intermetallic Sc6Rh5Sn (No. 71); r2SCAN meta-GGA; interband imaginary permittivity ε″ at 3 eV 9.0; interband imaginary permittivity ε″ at 5 eV 11
iron nickel ruthenium germanide (FeNiRuGe) (No. 216); r2SCAN meta-GGA; interband imaginary permittivity ε″ at 3 eV 21; interband imaginary permittivity ε″ at 5 eV 8.7
rhodium zirconium antimonide (Rh2ZrSb) (No. 194); r2SCAN meta-GGA; interband imaginary permittivity ε″ at 0.5 eV 27; interband imaginary permittivity ε″ at 0.75 eV 10; interband imaginary permittivity ε″ at 1 eV 19; interband imaginary permittivity ε″ at 1.25 eV 26; interband imaginary permittivity ε″ at 1.5 eV 22; interband imaginary permittivity ε″ at 2 eV 12
intermetallic Y2Au2Sn (No. 136); r2SCAN meta-GGA; interband imaginary permittivity ε″ at 0.5 eV 56; interband imaginary permittivity ε″ at 0.75 eV 51; interband imaginary permittivity ε″ at 1 eV 40; interband imaginary permittivity ε″ at 1.25 eV 33; interband imaginary permittivity ε″ at 1.5 eV 26; interband imaginary permittivity ε″ at 2 eV 24
intermetallic Y2MgGa (No. 123); r2SCAN meta-GGA; interband imaginary permittivity ε″ at 3 eV 12; interband imaginary permittivity ε″ at 5 eV 5.1
intermetallic Ag5ZnAl6 (No. 12); r2SCAN meta-GGA; interband imaginary permittivity ε″ at 0.5 eV 115; interband imaginary permittivity ε″ at 0.75 eV 51; interband imaginary permittivity ε″ at 1 eV 35; interband imaginary permittivity ε″ at 1.25 eV 26; interband imaginary permittivity ε″ at 1.5 eV 22; interband imaginary permittivity ε″ at 2 eV 18
intermetallic Rh2PdIn3 (No. 164); r2SCAN meta-GGA; interband imaginary permittivity ε″ at 0.5 eV 85; interband imaginary permittivity ε″ at 0.75 eV 23; interband imaginary permittivity ε″ at 1 eV 12; interband imaginary permittivity ε″ at 1.25 eV 9.7; interband imaginary permittivity ε″ at 1.5 eV 9.1; interband imaginary permittivity ε″ at 2 eV 11
Pd2LaSbAs (No. 129); r2SCAN meta-GGA; interband imaginary permittivity ε″ at 0.5 eV 59; interband imaginary permittivity ε″ at 0.75 eV 47; interband imaginary permittivity ε″ at 1 eV 35; interband imaginary permittivity ε″ at 1.25 eV 20; interband imaginary permittivity ε″ at 1.5 eV 13; interband imaginary permittivity ε″ at 2 eV 15
intermetallic Rh2AgZn9 (No. 123); r2SCAN meta-GGA; interband imaginary permittivity ε″ at 0.5 eV 68; interband imaginary permittivity ε″ at 0.75 eV 58; interband imaginary permittivity ε″ at 1 eV 49; interband imaginary permittivity ε″ at 1.25 eV 36; interband imaginary permittivity ε″ at 1.5 eV 20; interband imaginary permittivity ε″ at 2 eV 13
intermetallic BaMgAgAl (No. 160); r2SCAN meta-GGA; interband imaginary permittivity ε″ at 0.5 eV 39; interband imaginary permittivity ε″ at 0.75 eV 51; interband imaginary permittivity ε″ at 1 eV 33; interband imaginary permittivity ε″ at 1.25 eV 20; interband imaginary permittivity ε″ at 1.5 eV 15; interband imaginary permittivity ε″ at 2 eV 8.5
intermetallic NiPdAu (No. 129); r2SCAN meta-GGA; interband imaginary permittivity ε″ at 0.5 eV 72; interband imaginary permittivity ε″ at 0.75 eV 51; interband imaginary permittivity ε″ at 1 eV 43; interband imaginary permittivity ε″ at 1.25 eV 32; interband imaginary permittivity ε″ at 1.5 eV 21; interband imaginary permittivity ε″ at 2 eV 17
intermetallic Ba2Ag2Au15 (No. 166); r2SCAN meta-GGA; interband imaginary permittivity ε″ at 3 eV 7.6; interband imaginary permittivity ε″ at 5 eV 5.1